{"formula": "Ni1 Pd3 (0001)", "sg": "P63/mmc, no. 194", "case": "t_film = 8.8 Å", "xc": "DFT-PBEsol", "N(E) within ~0.2 eV of EF [states/eV per atom]": 1.893, "spin polarization near EF [%]": -63.83, "largest atomic spin magnetic moment [μB]": 0.978}
{"formula": "Bi2 In1 Pd6 (10-10)", "sg": "P-62m, no. 189", "case": "t_film = 19.5 Å", "xc": "HSE12s", "N(E) within ~0.2 eV of EF [states/eV per atom]": 0.251}
{"formula": "Cu1 Ge1 Sr1 (110)", "sg": "I41md, no. 109", "case": "t_film = 4.6 Å", "xc": "DFT-PBEsol", "N(E) within ~0.2 eV of EF [states/eV per atom]": 0.463}
{"formula": "Cu5 Ni1 (11-20)", "sg": "P-3m1, no. 164", "case": "t_film = 3.8 Å", "xc": "DFT-HSE06", "remark": "doubtful", "N(E) within ~0.2 eV of EF [states/eV per atom]": 0.281}